crystal	space group	case	method	remark	result
Ga4Cu2AuAg3	Amm2, orthorhombic	-	r2SCAN+SOC	doubtful: it includes the strain energy of another functional's geometry	formation enthalpy 0.01 eV atom⁻¹
Tl2ScSbTe4	P2/m, monoclinic	point defect Pb_Tl (site 1 of 2), 1 in 8	PET-MAD-S 1.6 (machine-learned potential)	-	ΔE_sub 0.26 eV
Pb5SSe2Te2	Fmm2, orthorhombic	point defect Br_Te (site 1 of 2), 1 in 6	PBEsol	-	calculated widest DOS gap near the Fermi level E_F 0.295 eV; calculated occupied-unoccupied gap 0.000 eV
Nb2W8Mo	C2/m	(001) surface, 13.7 Å film	PBEsol	-	vacuum work function 4.02 eV
AlGaBaS4	P4/nbm, tetragonal	-	PBEsol	-	volume 24.9 Å3/atom
Pt5Al	P4/mmm	neutral Al vacancy, 54-atom cell	r2SCAN	-	density of states within about 0.4 eV of the Fermi energy 0.975 states/eV per atom
ordered W0.5Mo0.5O3	Pm, monoclinic	-	PBE0@PBE	-	calculated widest DOS gap near the Fermi level E_F 3.804 eV; calculated occupied-unoccupied gap 3.804 eV
PdNb2S6	C2/m, monoclinic	-	HSE06+D3(BJ)	-	formation enthalpy -1.05 eV atom⁻¹